DFT results

Q: What does r²SCAN give for CSi11 [R3]?
A: The ΔEf is 0.1 eV per atom.

Q: What does GW (G₀W₀@PBE) give for BiTeF [P6_3mc]?
A: The calculated lowest direct band-gap energy E_dir is 1.798 eV.

Q: What does GGA-PBEsol give for Zn8S5Se3 [P3m1]?
A: The mean atomic volume is 20 Å³ per atom.

Task: estimate the MACE-MPA-0 (machine-learned potential) result for Mg2SnGeO6 [R3].
Answer: c44 69.00 GPa, Poisson's ratio νH in the Hill approximation 0.272, longitudinal acoustic velocity (polycrystalline average) 7.093 km s⁻¹, transverse sound velocity vt of the polycrystalline aggregate 3.968 km s⁻¹ and elastic Debye temperature θD 593.0 K

Q: What does PET-OMAD-S (machine-learned potential) give for GeSiN2O [Cc] (ε_biax = +1.5% in the (100) plane, all other strains zero)?
A: The strain energy per atom is 5.034 meV per atom and the average in-plane stress (tensile positive) is 3.959 GPa.

Q: What does GGA-PBEsol give for CuNi3Zn4 [I4/mmm] (+0.8% (001) biaxial strain)?
A: The average DOS within approximately ±0.2 eV of the Fermi level is 0.400 states/eV per atom, the strain energy per atom is 0.510 meV per atom and the average in-plane stress (tensile positive) is 0.800 GPa.

Task: estimate the DFT-LDA result for Cd2PCl [P3m1].
Answer: ΔEf -0.3 eV per atom

Q: What does GGA-PBE give for ScNbMnCo [P4mm] (remark: doubtful)?
A: The average DOS within approximately ±0.2 eV of the Fermi level is 0.436 states/eV per atom.